Calculated properties

When a neutral native La interstitial in La₆SnO₁₂ (R3̄, no. 148) (38-atom cell) is calculated with N12, the average DOS within approximately ±0.4 eV of the Fermi level is 0.827 states/eV per atom.

When the MnPdAl₂(110) surface (P4/mmm, no. 123) (4.0 Å film) is calculated with optB86b-vdW+SOC, the average DOS within approximately ±0.2 eV of the Fermi level is 0.609 states/eV per atom, the largest atomic spin magnetic moment is 2.981 μB and the largest magnitude of the atomic orbital moment μL is 0.017 μB.

We ran rev-vdW-DF2 on Mg₁₅Y (P6̄m2, no. 187) and found that its average DOS within approximately ±0.4 eV of the Fermi level is 0.448 states/eV per atom.

When the CaV₂O₆(001) surface (C2/c, no. 15) (11.1 Å film) is calculated with HISS, the theoretical energy band gap is 4.98 eV.

When the Li₆UO₆(101̄1) surface (R3̄m, no. 166) (10.3 Å film) is calculated with r2SCAN+SOC, the E_vac − E_VBM is 4.66 eV.

When Y₂Lu₂S₃O₄ (Amm2, no. 38) is calculated with MACE-MPA-0 (machine-learned potential), the heat of formation is -2.97 eV atom⁻¹.

We ran GGA-PBEsol on S substituting for O (3-fold site) in Ca4Al6O13 (I-43m) (3.85% S) and found that its theoretical max. energy gap near EF is 3.526 eV and its theoretical electronic gap between occupied and empty levels is 3.526 eV.

When the (101) surface of SnTe3 (P4/nmm) (8.3 Å film) is calculated with MS-PBEl (remark: doubtful: it includes the strain energy of another functional's geometry), the E_surf is 0.20 J m⁻².